First-principles data

When hexagonal MoAt3 [P63/mcm] is calculated with r2SCAN+rVV10, the mean Bader charge (Mo) is 0.97 e and the mean Bader charge (At) is -0.32 e.
We ran r²SCAN on orthorhombic lead sulfite (PbSO3) [Pnma] and found that its bulk modulus is 59 GPa.